PBEsol predicts that ordered GeSe0.5Te0.5 (Cm) has an isotropic shear modulus μ (Hill approximation) of 34.13 GPa, a modulus of elasticity (Hill average) of 82.28 GPa and a Poisson's ratio (Hill) of 0.205.